single Sn atom on unsupported 1H-phase MoSe2 monolayer with one Mo atom removed
functional: RPBE on r2SCAN+rVV10 geometries
remark: not checked against measurements; leaving the opening costs more
barrier to pass through the sheet from its deepest site: 1.71 eV

Ni adatom on a free-standing 1T-TiS2 monolayer with a nearest-neighbour S divacancy across the layer, one vacancy in the top and one in the bottom face
functional: rev-vdW-DF2 on r2SCAN+rVV10 geometries
remark: not checked against measurements; the empty opening is metastable
barrier to pass through the sheet from its deepest site: 1.59 eV

one In atom on free-standing monolayer 1H-WSe2 with one W vacancy
functional: RPBE on r2SCAN+rVV10 geometries
remark: not checked against measurements; leaving the opening costs more
barrier to pass through the sheet from its deepest site: 1.32 eV

one Pt atom on a free-standing GaSe monolayer missing one Se atom from its upper face
functional: HSE06+rVV10 on r2SCAN+rVV10 geometries
remark: not checked against measurements; the path crosses beside the opening
barrier to pass through the sheet from its deepest site: 3.81 eV

isolated Rh atom on suspended defect-free single-layer 2H-MoS2, strained 6% biaxially in tension
functional: r2SCAN+rVV10
remark: not checked against measurements
barrier to pass through the sheet from its deepest site: 1.35 eV

one Ga atom on free-standing monolayer 1T-PtS2 with one S vacancy in the upper face
functional: rev-vdW-DF2 on r2SCAN+rVV10 geometries
remark: not checked against measurements; a lower state that displaces an atom of the sheet isn't counted
barrier to pass through the sheet from its deepest site: 1.66 eV

Mg adatom on free-standing graphene with a F-passivated six-atom pore (one ring missing), one F on each of the 6 rim atoms
functional: RPBE on r2SCAN+rVV10 geometries
remark: not checked against measurements; a lower state that displaces an atom of the sheet isn't counted
barrier to pass through the sheet from its deepest site: 0.99 eV

single Sc atom on freestanding pristine monolayer GaS
functional: HSE06+rVV10 on r2SCAN+rVV10 geometries
remark: not checked against measurements; the highest hop lies on one face, not in the crossing; a lower state that displaces an atom of the sheet isn't counted
barrier to pass through the sheet from its deepest site: 1.45 eV